Simulation summary

| Compound | Symmetry | Theory | Result |
|---|---|---|---|
| YCoSi3 | Cmmm | r²SCAN | electrons per atom (filled shells, Y 4d) 2.3; band centre from the Fermi level (filled shells, Y 4d) -2.83 eV; electrons per atom (filled shells, Co 3d) 8.1; band centre from the Fermi level (filled shells, Co 3d) -1.92 eV; electrons per atom (filled shells, Si 3p) 2.8; band centre from the Fermi level (filled shells, Si 3p) -3.57 eV |
| TbMo2SbO9 | C2/c | r²SCAN | electrons per atom (filled shells, Tb 5d) 1.1; band centre from the valence band top (filled shells, Tb 5d) -3.44 eV; electrons per atom (filled shells, Mo 4d) 3.4; band centre from the valence band top (filled shells, Mo 4d) -4.27 eV; electrons per atom (filled shells, Sb 5s) 1.5; band centre from the valence band top (filled shells, Sb 5s) -5.60 eV |
| VFe6Ge | P4/mmm | r²SCAN | electrons per atom (filled shells, V 3d) 3.9; band centre from the Fermi level (filled shells, V 3d) -2.71 eV; electrons per atom (filled shells, Fe 3d) 6.8; band centre from the Fermi level (filled shells, Fe 3d) -2.75 eV; electrons per atom (filled shells, Ge 4s) 1.5; band centre from the Fermi level (filled shells, Ge 4s) -10.12 eV |
| Cs2ZnZr2F12·6H2O | P21/c | r²SCAN | electrons per atom (filled shells, Cs 5p) 6.0; band centre from the valence band top (filled shells, Cs 5p) -4.83 eV; electrons per atom (filled shells, Zn 3d) 10; band centre from the valence band top (filled shells, Zn 3d) -2.93 eV; electrons per atom (filled shells, Zr 4d) 1.5; band centre from the valence band top (filled shells, Zr 4d) -3.49 eV |